{"compound": "beta-Ga2O3", "space_group": "C2/m", "system": "(100) surface, 6.1 Å film", "method": "WC", "calculated minimum direct energy gap [eV]": 1.995, "observed": "bulk Ga2O3 (β, C2/m): smallest direct gap 4.9 eV (ARPES)"}
{"compound": "NbCoPb", "space_group": "F-43m", "method": "MACE-MPA-0 (machine-learned potential)", "formation energy [eV/atom]": 0.08}
{"compound": "La2YNbO7", "space_group": "Ama2", "method": "DFT (PBEsol)", "average distance d_avg from Y to the 4 nearest atoms [Å]": 2.278}
{"compound": "GaAl5", "space_group": "C2/m", "method": "BLYP", "N(E) within ~0.2 eV of E_F [states/eV per atom]": 0.406}